Computed values

According to r2SCAN meta-GGA, trigonal Ga3AsSb2 [P3m1, trigonal] (at 8 GPa) has a volumetric strain of -10.25 %.

At the r2SCAN meta-GGA level, tetragonal ordered Ga0.5Al0.5P [P-4m2, tetragonal] (at 3 GPa) shows a volumetric strain of -3.091 %.

According to r2SCAN meta-GGA, tetragonal trilithium niobate (Li3NbO4) [I4/mmm, tetragonal] (at 3 GPa) has a volumetric strain of -2.583 %.

According to r2SCAN meta-GGA, hexagonal HfSiC2 [P6_3mc, hexagonal] (at 5 GPa) has a volumetric strain of -2.669 %.

At the DFT (PBEsol) level, 1T-palladium diselenide (at 5 GPa) shows a volumetric strain of -5.404 %.

At the r2SCAN meta-GGA level, tetragonal ordered Cs1.5Rb0.5S [P-4m2, tetragonal] (at 1 GPa) shows a volumetric strain of -5.458 %.

At the r2SCAN+D3(BJ) level, Hf2TiSe3Te3 [P3m1] (at 0.5 GPa) shows a volumetric strain of -1.695 %.

At the r2SCAN meta-GGA level, tetragonal PtPdSi4 [P4/mmm, tetragonal] (at 15 GPa) shows a volumetric strain of -8.001 %.

According to r2SCAN meta-GGA, rhombohedral CsRbSn2O3 [R-3m, rhombohedral] (at 3 GPa) has a volumetric strain of -9.549 %.

According to HSE06+D3, hexagonal ordered GaTe0.5S0.5 [P6_3mc, hexagonal] (at 3 GPa) has a volumetric strain of -9.562 %.

According to r2SCAN meta-GGA, CuAl2-type iron digermanide (at 9 GPa) has a volumetric strain of -6.950 %.

At the r2SCAN meta-GGA level, tetragonal Cs2TlVSe4 [I-42m, tetragonal] (at 1 GPa) shows a volumetric strain of -5.201 %.

According to r2SCAN meta-GGA, 8H-zinc monosulfide (at 6 GPa) has a volumetric strain of -6.400 %.

At the r2SCAN meta-GGA level, trigonal Ba2SeH2 [P-3m1, trigonal] (at 2 GPa) shows a volumetric strain of -5.376 %.

At the r2SCAN meta-GGA level, tetragonal ordered MgSn0.5Si0.5N2 [I-42m, tetragonal] (at 15 GPa) shows a volumetric strain of -7.417 %.

According to r2SCAN meta-GGA, rhombohedral Na2TaBiO6 [R3, rhombohedral] (at 4 GPa) has a volumetric strain of -2.674 %.

According to r2SCAN meta-GGA, tetragonal Ga4AlN4As [I-4m2, tetragonal] (at 20 GPa) has a volumetric strain of -9.775 %.

At the r2SCAN meta-GGA level, hexagonal YPd2Al [P6_3/mmc, hexagonal] (at 9 GPa) shows a volumetric strain of -6.637 %.

According to r2SCAN+D3(BJ), rhombohedral Ge4SF6 [R3, rhombohedral] (at 4.5 GPa) has a volumetric strain of -15.37 %.

According to r2SCAN meta-GGA, tetragonal YTi2N3 [I4/mmm, tetragonal] (at 6 GPa) has a volumetric strain of -2.562 %.

According to r2SCAN+rVV10, monoclinic MoO2I2 [C2/c, monoclinic] (at 4 GPa) has a volumetric strain of -8.285 %.

At the r2SCAN meta-GGA level, MgHg4STe4 [I-4m2] (at 1.5 GPa) shows a volumetric strain of -3.233 %.

At the r2SCAN meta-GGA level, CaGa3Al [I4mm] (at 4 GPa) shows a volumetric strain of -5.686 %.

At the r2SCAN meta-GGA level, trigonal Al2NP [P3m1, trigonal] (at 2.5 GPa) shows a volumetric strain of -1.942 %.